{"formula": "GeClBr", "sg": "C2/m", "case": "at 2 GPa", "xc": "GLLB-SC", "theoretical band gap [eV]": 3.79}
{"formula": "gallium vanadium oxide GaVO₄", "sg": "C2/m", "xc": "DFT-PBEsol", "atomic volume [Å^3/atom]": 11.3}
{"formula": "Y₄Au₂ZnGa intermetallic", "sg": "R3̄m", "xc": "DFT-PBEsol", "remark": "without LO-TO splitting", "maximum zone-center phonon frequency (no LO-TO splitting) [1/cm]": 157}
{"formula": "magnesium nickel oxide Mg₄NiO₅", "sg": "C2/m", "case": "spins up-up-down", "xc": "WC", "total magnetic moment per atom [μB/atom]": 0.07}